tetragonal Al3 Co2 Pt1 (101) (P4/mmm), thickness t = 10.7 Å by MACE-MPA-0 (machine-learned potential) -> E_surf 2.2 J m⁻²
rhombohedral La2 O3 (0001) (R-3c), thickness t = 7.7 Å by DFT-r2SCAN -> electron affinity χ 0.6 eV; vs lab value: La2 O3 (P-3m1): electron affinity 1.9 eV
trigonal Ga3 In2 N6 Sc1 (P3m1) by DFT (LDA) (remark: doubtful: it includes the strain energy of another functional's geometry) -> formation energy from the elements -0.7 eV per atom
In5Ga2Sn4 (C2/m), neutral Sn vacancy (8-fold site), 33-atom cell by DFT (LDA) -> electronic density of states near the Fermi level (within about 0.4 eV) 0.478 states/eV per atom
orthorhombic Au8 Cu1 In2 (Immm), Cuᵢ⁰ center, 33-atom simulation cell by DFT-PBEsol -> electronic density of states near the Fermi level (within about 0.4 eV) 0.316 states/eV per atom
monoclinic In9 Mg2 Sr3 (C2/m), Bᵢ⁰ center, 28-atom simulation cell by DFT-PBEsol -> electronic density of states near the Fermi level (within about 0.4 eV) 0.352 states/eV per atom
chalcopyrite CuGaSe₂ (110), thickness t = 7.9 Å by PBEsol+D3 -> ionization potential 5.1 eV
trigonal N3 Ta1 W2 (P3m1), V(W)⁰ center (site 3 of 4), 48-atom supercell, referenced to the pure elements by r2SCAN+rVV10 (remark: doubtful: it includes the strain energy of another functional's geometry) -> formation energy 0.7 eV